Computed values

## Co2Cu3Au3 in P2/m
MACE-MPA-0 (machine-learned potential) results
heat of formation: 0.15 eV atom⁻¹